| formula | space group | case | theory | result |
|---|---|---|---|---|
| LaSO | #64 | (110) facet, 10.9 Å thick | DFT-r2SCAN | mean distance to the nearest neighbour 2.216 Å; distance between the film's outermost nuclei 9.954 Å; shortest distance between two atoms 2.090 Å |
| tetragonal WSi2 | I4/mmm | (100) surface, 9.7 Å film | DFT-PBE | mean distance to the nearest neighbour 2.574 Å; distance between the film's outermost nuclei 8.012 Å; shortest distance between two atoms 2.529 Å |
| In2S2Se | C2 | (100) surface, 14.8 Å film | DFT-PBE | mean distance to the nearest neighbour 2.571 Å; distance between the film's outermost nuclei 13.36 Å; shortest distance between two atoms 2.508 Å |
| zabuyelite (Li$_2$CO$_3$) | #15 | (001) facet, 8.7 Å thick | DFT-PBE | mean distance to the nearest neighbour 1.495 Å; distance between the film's outermost nuclei 6.218 Å; shortest distance between two atoms 1.288 Å |
| B19 TiAu | - | (110) facet, 6.1 Å thick | DFT-PBEsol | mean distance to the nearest neighbour 2.683 Å; distance between the film's outermost nuclei 4.711 Å; shortest distance between two atoms 2.635 Å |
| Ga$_2$O$_3$ | - | slab cut parallel to the (100) plane, ca. 12 Å thick, outermost gallium exchanged for aluminum | DFT-PBEsol | mean distance to the nearest neighbour 1.858 Å; height between the outermost atoms 9.892 Å; distance from a replaced site to the nearest atom of the rest of the film 1.811 Å |
| Ti$_3$MoN$_2$ | #44 | (010) facet, 4.2 Å thick | DFT-r2SCAN | mean distance to the nearest neighbour 2.012 Å; distance between the film's outermost nuclei 2.525 Å; shortest distance between two atoms 1.973 Å |
| WMoGe$_2$Si$_2$ | #65 | (010) facet, 8.1 Å thick | DFT-PBE | mean distance to the nearest neighbour 2.562 Å; distance between the film's outermost nuclei 7.234 Å; shortest distance between two atoms 2.427 Å |
| rock-salt ScN | - | (001) facet, 15.8 Å thick | DFT-PBE | mean distance to the nearest neighbour 2.218 Å; distance between the film's outermost nuclei 13.43 Å; shortest distance between two atoms 2.180 Å |
| ordered Ni$_2$Ge$_{0.5}$Si$_{0.5}$ | #31 | (010) facet, 10.0 Å thick | DFT-PBEsol | mean distance to the nearest neighbour 2.305 Å; distance between the film's outermost nuclei 9.351 Å; shortest distance between two atoms 2.150 Å |
| rhombohedral Al₂GaInSb₄ (112̄0) surface | R3m, no. 160 | film 11.0 angstroms in thickness | DFT-PBEsol | mean distance to the nearest neighbour 2.672 Å; distance between the film's outermost nuclei 9.829 Å; shortest distance between two atoms 2.621 Å |
| ordered Ti$_{0.5}$Zr$_{0.5}$Te$_2$ | #10 | two-dimensional crystal, 2L | rev-vdW-DF2 | mean distance to the nearest neighbour 2.809 Å; height between the outermost atoms 10.26 Å; mean spacing of the layers 6.644 Å |
| ordered Hf$_{0.5}$Ti$_{0.5}$Si | #11 | (010) facet, 7.4 Å thick | DFT-PBE | mean distance to the nearest neighbour 2.502 Å; distance between the film's outermost nuclei 5.768 Å; shortest distance between two atoms 2.380 Å |
| YLuN2 | P4/mmm | (110) surface, 9.5 Å film | DFT (LDA) | mean distance to the nearest neighbour 2.283 Å; distance between the film's outermost nuclei 7.127 Å; shortest distance between two atoms 2.230 Å |
| AgCu2Al3O6 | C2/m | (100) surface, 6.5 Å film | DFT-PBEsol | mean distance to the nearest neighbour 1.811 Å; distance between the film's outermost nuclei 5.948 Å; shortest distance between two atoms 1.691 Å |
| hexagonal GaN | - | (10$\bar{1}$0) facet, 11.2 Å thick | DFT-PBE | mean distance to the nearest neighbour 1.913 Å; distance between the film's outermost nuclei 9.257 Å; shortest distance between two atoms 1.830 Å |
| ordered FeGe$_{0.5}$Si$_{0.5}$ | #4 | (100) facet, 13.7 Å thick | DFT-PBE | mean distance to the nearest neighbour 2.351 Å; distance between the film's outermost nuclei 12.67 Å; shortest distance between two atoms 2.314 Å |
| zircon-type BTaO$_4$ | - | (110) facet, 8.8 Å thick | DFT-PBEsol | mean distance to the nearest neighbour 1.573 Å; distance between the film's outermost nuclei 8.392 Å; shortest distance between two atoms 1.459 Å |
| cotunnite (PbCl$_2$) | - | (100) facet, 15.1 Å thick | DFT-PBEsol | mean distance to the nearest neighbour 2.794 Å; distance between the film's outermost nuclei 14.18 Å; shortest distance between two atoms 2.582 Å |
| TlSe-type TlInS2 | I4/mcm | (100) surface, 3.9 Å film | DFT-r2SCAN | mean distance to the nearest neighbour 2.679 Å; distance between the film's outermost nuclei 2.308 Å; shortest distance between two atoms 2.498 Å |
| BN | #187 | two-dimensional crystal, 3L | rev-vdW-DF2 | mean distance to the nearest neighbour 1.449 Å; height between the outermost atoms 6.543 Å; mean spacing of the layers 3.271 Å |
| ordered ZnS$_{0.5}$Se$_{0.5}$ | #156 | (11$\bar{2}$0) facet, 7.7 Å thick | DFT (LDA) | mean distance to the nearest neighbour 2.283 Å; distance between the film's outermost nuclei 6.366 Å; shortest distance between two atoms 2.211 Å |
| BiSbSe$_2$Te | #160 | two-dimensional crystal, 3L | PBE+D3(BJ) | mean distance to the nearest neighbour 2.904 Å; height between the outermost atoms 26.48 Å; mean spacing of the layers 9.631 Å |
| SiO$_2$ | - | slab cut parallel to the (0001) plane, ca. 7 Å thick, outermost oxygen exchanged for sulfur | DFT-PBE | mean distance to the nearest neighbour 1.678 Å; height between the outermost atoms 8.148 Å; distance from a replaced site to the nearest atom of the rest of the film 1.940 Å |
| Sn$_2$Ge$_2$SeS$_3$ | - | two-dimensional crystal | rev-vdW-DF2 | mean distance to the nearest neighbour 2.528 Å; height between the outermost atoms 8.372 Å; lattice constant a 3.890 Å; lattice constant b 4.420 Å; mean distance from Se to its 3 nearest neighbours 2.708 Å; mean distance from S to its 3 nearest neighbours 2.568 Å |
| C49 ZrSi$_2$ | - | (001) facet, 3.7 Å thick | DFT-PBE | mean distance to the nearest neighbour 2.491 Å; distance between the film's outermost nuclei 2.109 Å; shortest distance between two atoms 2.350 Å |
| Ti$_3$Nb | #139 | (100) facet, 6.0 Å thick | DFT-PBE | mean distance to the nearest neighbour 2.727 Å; distance between the film's outermost nuclei 3.770 Å; shortest distance between two atoms 2.710 Å |
| ZrSiC2 | P3m1 | (11-20) surface, 4.9 Å film | DFT-PBEsol | mean distance to the nearest neighbour 1.944 Å; distance between the film's outermost nuclei 3.636 Å; shortest distance between two atoms 1.785 Å |
| rhombohedral In$_2$O$_3$ | - | (0001) facet, 12.1 Å thick | DFT-PBEsol | mean distance to the nearest neighbour 2.088 Å; distance between the film's outermost nuclei 9.915 Å; shortest distance between two atoms 1.990 Å |
| W2GeSi3 | Amm2 | (010) surface, 9.1 Å film | DFT-PBEsol | mean distance to the nearest neighbour 2.531 Å; distance between the film's outermost nuclei 7.348 Å; shortest distance between two atoms 2.492 Å |
| MgZnO2 | Pmn21 | (100) surface, 8.2 Å film | DFT-PBEsol | mean distance to the nearest neighbour 1.923 Å; distance between the film's outermost nuclei 6.554 Å; shortest distance between two atoms 1.868 Å |
| Mg$_4$Zn$_3$O$_7$ | #12 | (100) facet, 9.5 Å thick | DFT-r2SCAN | mean distance to the nearest neighbour 2.029 Å; distance between the film's outermost nuclei 8.898 Å; shortest distance between two atoms 1.941 Å |